At the PBEsol, harmonic level, ReRhPt [Pnma] (element: Pt) shows a one-dimensional root mean square displacement of platinum atoms at 298 K (PBEsol) of 0.048 angstrom.